| crystal | system | functional | remark | result |
|---|---|---|---|---|
| Rh(c-CH2CHCHCHCHCH)* → Rh* + c-CH2CHCHCHCHCH* on Rh(100) | - | optB88-vdW//rev-vdW-DF2 | the same calculation in rev-vdW-DF2 missed its lab check; a bond is so stretched that an adsorbate may be little more than its pieces | activation barrier from the adsorbed reactant 0.25 eV |
| reaction Ru(C2H5)Cp(CO)2* → Ru(C2H5)(CO)2* + (Cp)* on Ru(0001) precovered with 7.5 NH per nm² | 1.59 nm² surface supercell | RPBE//rev-vdW-DF2 | the layer has a lower arrangement that the search missed; the reactant is unbound in this method, so this means little | activation barrier from the adsorbed reactant 1.31 eV |
| reaction NiCpN* → Ni(Cp)* + N* on Al-terminated NiAl(100) | - | optB88-vdW//rev-vdW-DF2 | the same calculation in rev-vdW-DF2 missed its lab check | activation barrier from the adsorbed reactant 0.46 eV |
| transfer of one hydrogen atom from (CH3)2NNH2* to the surface, leaving CH3N(CH2)NH2*, on Ir(111) initially covered with 1.9 EtCp groups/nm² | 1.61 nm² surface supercell | rev-vdW-DF2 | this method missed its lab check on clean surfaces' barriers | activation barrier from the adsorbed reactant 0.71 eV |
| Mo(c-C(CH2CH2)CHCHCHCH)* → Mo* + c-C(CH2CH2)CHCHCHCH* on Mo(110) | - | optB88-vdW//rev-vdW-DF2 | the same calculation in rev-vdW-DF2 missed its lab check; an adsorbate's ring lies on the surface, and has nearly left its metal; the barrier may be far too high, as the path may not begin at the reactant's lowest pose | activation barrier from the adsorbed reactant 0.44 eV |
| reaction Hf(NH3)Cp2* → Hf(NH2)Cp2* + H* on Hf/N-terminated HfN(100) | - | optB88-vdW//rev-vdW-DF2 | the same calculation in rev-vdW-DF2 missed its lab check; the barrier may be far too high, as the path may not begin at the reactant's lowest pose; DFT didn't follow the whole path | activation barrier from the adsorbed reactant 1.29 eV |
| dissociation of adsorbed HCN into CH* and N* on Al-terminated Ni2Al3(10-11) | - | optB88-vdW//rev-vdW-DF2 | the same calculation in rev-vdW-DF2 missed its lab check | activation barrier from the adsorbed reactant 1.35 eV; energy of the transition state relative to the gas-phase reactant -1.19 eV |
| bond cleavage in adsorbed SiI3N(C(CH3)(NCH(CH3)2))(CH(CH3)2) yielding the adsorbates SiI2N(C(CH3)(NCH(CH3)2))(CH(CH3)2) and I on CoSi2(110) with mixed Co/Si termination | - | optB88-vdW//rev-vdW-DF2 | the same calculation in rev-vdW-DF2 missed its lab check; a lower, chelated state may have been missed; further bonds break past the saddle | activation barrier from the adsorbed reactant 0.36 eV |